Computed values

1. As2LaMn2NaO [P4/nmm], temperature: 300: r²SCAN share of the heat-carrying phonons' scattering that is by four-phonon collisions at 300 K by the Boltzmann equation in r2SCAN 7.1 %, free path beyond which half of the heat is carried at 300 K by the Boltzmann equation in r2SCAN 23.9 nm
2. Mg3Mn2Mo7N14OZn3 [P3m1], temperature: 300: r²SCAN share of the heat-carrying phonons' scattering that is by four-phonon collisions at 300 K by the Boltzmann equation in r2SCAN 12.9 %, free path beyond which half of the heat is carried at 300 K by the Boltzmann equation in r2SCAN 17.9 nm, rise in the lattice thermal conductivity in r2SCAN at 300 K with one isotope of each element 17.8 %
3. As4B5P [I-4m2], temperature: 300: r²SCAN share of the heat-carrying phonons' scattering that is by four-phonon collisions at 300 K by the Boltzmann equation in r2SCAN 9.7 %, free path beyond which half of the heat is carried at 300 K by the Boltzmann equation in r2SCAN 581.1 nm
4. Ba9Mn7O21 [R-3c], temperature: 300: r²SCAN share of the heat-carrying phonons' scattering that is by four-phonon collisions at 300 K by the Boltzmann equation in r2SCAN 5.6 %, free path beyond which half of the heat is carried at 300 K by the Boltzmann equation in r2SCAN 41.4 nm
5. As10Be10MgMn4 [C2/m], temperature: 300: r²SCAN share of the heat-carrying phonons' scattering that is by four-phonon collisions at 300 K by the Boltzmann equation in r2SCAN 14.4 %, free path beyond which half of the heat is carried at 300 K by the Boltzmann equation in r2SCAN 17.9 nm
6. Ge13Se3 [Cmcm], temperature: 300: r²SCAN share of the heat-carrying phonons' scattering that is by four-phonon collisions at 300 K by the Boltzmann equation in r2SCAN 13.9 %, free path beyond which half of the heat is carried at 300 K by the Boltzmann equation in r2SCAN 26.0 nm
7. Ca5Fe2N4 [P4/ncc], temperature: 300: r²SCAN share of the heat-carrying phonons' scattering that is by four-phonon collisions at 300 K by the Boltzmann equation in r2SCAN 7.6 %, free path beyond which half of the heat is carried at 300 K by the Boltzmann equation in r2SCAN 31.7 nm
8. ClLiMgS4Ta2 [P-6c2], temperature: 300: r²SCAN share of the heat-carrying phonons' scattering that is by four-phonon collisions at 300 K by the Boltzmann equation in r2SCAN 5.5 %, free path beyond which half of the heat is carried at 300 K by the Boltzmann equation in r2SCAN 43.0 nm